Calculated properties

compound & symmetry & system & expt. & theory & remark & result \\
\hline
Na$_{3}$InP$_{2}$O$_{8}$ & C2/m & neutral Na vacancy (V$_{Na}$) (6-fold site), simulation box of 42 atoms & - & r2SCAN+D3(BJ) & doubtful: the moment doesn't fit the electron count, so bands are partly filled on this k-mesh & theoretical widest band gap in the vicinity of the Fermi level 4.308 eV; theoretical electronic gap between occupied and empty levels 0.000 eV \\
ordered Mg$_{0.5}$Zn$_{0.5}$Ga$_{2}$O$_{4}$ & R3m & - & Mg0.5Zn0.5Ga2O4 (alloy, spinel, Fd-3m): optical gap 4.75 eV (single crystal, 298 K, direct, from α² extrapolation, optical absorption) & GW (G₀W₀@HSE06) & - & theoretical widest band gap in the vicinity of the Fermi level 4.943 eV; theoretical electronic gap between occupied and empty levels 4.943 eV \\
WO3 & Pbcn & - & WO3 (P21/c): band gap 2.7 eV (n-type) & SCAN+rVV10 & - & theoretical widest band gap in the vicinity of the Fermi level 1.735 eV; theoretical electronic gap between occupied and empty levels 1.735 eV \\
ordered W$_{0.5}$Mo$_{0.5}$S$_{2}$ & - & 2D slab & - & rSCAN & - & theoretical widest band gap in the vicinity of the Fermi level 1.911 eV; theoretical electronic gap between occupied and empty levels 1.911 eV \\
InSb$_{5}$Se$_{4}$Te$_{5}$ & - & 2D slab & - & hybrid DFT (HSE06) & - & theoretical widest band gap in the vicinity of the Fermi level 0.967 eV; theoretical electronic gap between occupied and empty levels 0.967 eV \\
Ga2SiTe & I-42d & P substituting for Si, 1 in 8 & - & DFT (LDA) & - & theoretical widest band gap in the vicinity of the Fermi level 0.591 eV; theoretical electronic gap between occupied and empty levels 0.000 eV \\
strontium metasilicate & Pm$\bar{3}$m & Rh-on-Sr substitution (Rh$_{Sr}$), 1 of 8 replaced & - & DD-r2SCANH & - & theoretical widest band gap in the vicinity of the Fermi level 4.489 eV; theoretical electronic gap between occupied and empty levels 4.489 eV; net spin magnetization integrated over the cell 3 μ_B; largest local spin magnetic moment μ$_{spin}$ 2.567 μ_B \\
In$_{3}$Al$_{3}$As$_{4}$Sb$_{2}$ & P2 & Mg-on-In substitution (Mg$_{In}$) (next to 2 As and 2 Sb), 1 of 6 replaced & - & WC & doubtful & theoretical widest band gap in the vicinity of the Fermi level 0.302 eV \\
ZrSn$_{2}$SSe$_{5}$ & Cm & - & - & revM06 & - & theoretical widest band gap in the vicinity of the Fermi level 2.540 eV; theoretical electronic gap between occupied and empty levels 2.540 eV \\
ordered Cs$_{1.5}$Rb$_{0.5}$S & P$\bar{4}$m2 & neutral Cs vacancy (V$_{Cs}$) (site 3 of 3), simulation box of 24 atoms & - & hybrid DFT (HSE06) & - & theoretical widest band gap in the vicinity of the Fermi level 2.554 eV; net spin magnetization integrated over the cell 1 μ_B; largest local spin magnetic moment μ$_{spin}$ 0.149 μ_B \\
ordered Hf$_{0.6}$Zr$_{0.4}$S$_{1.2}$Se$_{0.8}$ & P3m1 & Sc-on-Zr substitution (Sc$_{Zr}$) (next to 6 S), 1 of 6 replaced & - & HSE06+D3(BJ) & doubtful: the moment doesn't fit the electron count, so bands are partly filled on this k-mesh & theoretical widest band gap in the vicinity of the Fermi level 0.892 eV; theoretical electronic gap between occupied and empty levels 0.000 eV; net spin magnetization integrated over the cell 0.500 μ_B; largest local spin magnetic moment μ$_{spin}$ 0.086 μ_B \\
gallium mononitride & P4$_{2}$/mnm & - & GaN (2H, P63mc): band gap 3.44 eV (direct) & hybrid DFT (HSE06) & - & theoretical widest band gap in the vicinity of the Fermi level 3.186 eV; theoretical electronic gap between occupied and empty levels 3.186 eV \\
CuInHf$_{2}$O$_{6}$ & R3 & neutral Hf interstitial (Hf$_{i}$), simulation box of 70 atoms & - & HSE06+D3(BJ) & - & theoretical widest band gap in the vicinity of the Fermi level 2.097 eV; theoretical electronic gap between occupied and empty levels 2.097 eV \\
zirconium orthogermanate & C2/c & Ta-on-Zr substitution (Ta$_{Zr}$), 1 of 4 replaced & - & hybrid DFT (HSE06) & - & theoretical widest band gap in the vicinity of the Fermi level 3.692 eV; theoretical electronic gap between occupied and empty levels 1.826 eV; net spin magnetization integrated over the cell 1 μ_B; largest local spin magnetic moment μ$_{spin}$ 0.769 μ_B \\
lithium permanganate & Cmcm & - & - & hybrid DFT (HSE06) & - & theoretical widest band gap in the vicinity of the Fermi level 2.840 eV; theoretical electronic gap between occupied and empty levels 2.840 eV \\
hexagonal GST147 & P$\bar{3}$m1 & - & GeSb4Te7 (amorphous): optical gap 0.5 eV (film, optical transmission) & r2SCAN+rVV10 & - & theoretical widest band gap in the vicinity of the Fermi level 0.324 eV; theoretical electronic gap between occupied and empty levels 0.324 eV \\
SrPbCdO$_{2}$Cl$_{2}$ & Cm & neutral Cd vacancy (V$_{Cd}$), simulation box of 28 atoms & - & hybrid DFT (HSE06) & - & theoretical widest band gap in the vicinity of the Fermi level 2.719 eV; theoretical electronic gap between occupied and empty levels 0.959 eV; net spin magnetization integrated over the cell 2 μ_B; largest local spin magnetic moment μ$_{spin}$ 0.583 μ_B \\
thortveitite (scandium pyrosilicate) & C2/m & Sb-on-Sc substitution (Sb$_{Sc}$), 12.5% Sb doping & - & M05 & - & theoretical widest band gap in the vicinity of the Fermi level 5.749 eV; theoretical electronic gap between occupied and empty levels 5.749 eV \\
LaZnF5 & C2/c & neutral F vacancy (site 1 of 3), 28-atom cell & - & hybrid DFT (HSE06) & - & theoretical widest band gap in the vicinity of the Fermi level 4.674 eV; theoretical electronic gap between occupied and empty levels 1.469 eV; net spin magnetization integrated over the cell 1 μ_B; largest local spin magnetic moment μ$_{spin}$ 0.051 μ_B \\
PbMn$_{2}$Br$_{6}$ & - & Te-on-Br substitution (Te$_{Br}$) (next to 3 Mn) in a sheet, 1 of 18 replaced & - & HSE03 & - & theoretical widest band gap in the vicinity of the Fermi level 2.397 eV; net spin magnetization integrated over the cell 29 μ_B; largest local spin magnetic moment μ$_{spin}$ 4.569 μ_B \\
In$_{2}$S$_{2}$Te & I4$_{1}$md & Cl-on-S substitution (Cl$_{S}$), 1 of 12 replaced & - & hybrid DFT (HSE06) & - & theoretical widest band gap in the vicinity of the Fermi level 1.584 eV; theoretical electronic gap between occupied and empty levels 0.000 eV \\
TiGe$_{3}$O$_{8}$ & P2/m & neutral O vacancy (V$_{O}$) (site 1 of 4), simulation box of 48 atoms & - & hybrid DFT (HSE06) & - & theoretical widest band gap in the vicinity of the Fermi level 1.922 eV; theoretical electronic gap between occupied and empty levels 1.922 eV \\
ordered LiBr$_{0.5}$I$_{0.5}$ & Cm & - & - & DFT (LDA) & - & theoretical widest band gap in the vicinity of the Fermi level 3.929 eV; theoretical electronic gap between occupied and empty levels 3.929 eV \\
ordered Hg$_{0.125}$Zn$_{0.875}$S & Cm & neutral S vacancy (V$_{S}$) (site 1 of 8), simulation box of 32 atoms & - & hybrid DFT (HSE06) & - & theoretical widest band gap in the vicinity of the Fermi level 2.421 eV; theoretical electronic gap between occupied and empty levels 2.421 eV \\
ordered Ba$_{0.5}$Sr$_{0.5}$Cl$_{2}$ & R$\bar{3}$m & - & - & hybrid DFT (HSE06) & - & theoretical widest band gap in the vicinity of the Fermi level 6.535 eV; theoretical electronic gap between occupied and empty levels 6.535 eV \\
CoSnF$_{6}$ & R$\bar{3}$ & - & - & HISS & - & theoretical widest band gap in the vicinity of the Fermi level 5.363 eV; theoretical electronic gap between occupied and empty levels 5.363 eV; largest local spin magnetic moment μ$_{spin}$ 2.756 μ_B \\
Ba$_{2}$SnTiO$_{6}$ & Fm$\bar{3}$m & neutral O vacancy (V$_{O}$), simulation box of 40 atoms & - & DFT (PBEsol) & - & theoretical widest band gap in the vicinity of the Fermi level 1.694 eV; theoretical electronic gap between occupied and empty levels 1.694 eV \\
HfTiPtS$_{6}$ & P3m1 & - & - & DD-RSH-CAM & - & theoretical widest band gap in the vicinity of the Fermi level 1.124 eV; theoretical electronic gap between occupied and empty levels 1.124 eV \\
cesium magnesium triiodide & P6$_{3}$/mmc & - & band gap 4.8 eV (CsNiCl3 type, approximate value) & M06-SX & - & theoretical widest band gap in the vicinity of the Fermi level 4.412 eV; theoretical electronic gap between occupied and empty levels 4.412 eV \\
TiSi$_{3}$O$_{8}$ & P2/m & N-on-O substitution (N$_{O}$) (site 4 of 4), 12.5% N doping & - & r2SCAN+rVV10 & - & theoretical widest band gap in the vicinity of the Fermi level 1.370 eV; theoretical electronic gap between occupied and empty levels 1.370 eV \\
IrAlF$_{6}$ & R$\bar{3}$ & neutral F vacancy (V$_{F}$), simulation box of 32 atoms & - & DFT (PBEsol) & - & theoretical widest band gap in the vicinity of the Fermi level 0.677 eV; theoretical electronic gap between occupied and empty levels 0.677 eV \\
osmium disilicide & Cmce & - & band gap 1.4 eV (orthorhombic) & r2SCAN+rVV10 & - & theoretical widest band gap in the vicinity of the Fermi level 1.099 eV; theoretical electronic gap between occupied and empty levels 1.099 eV \\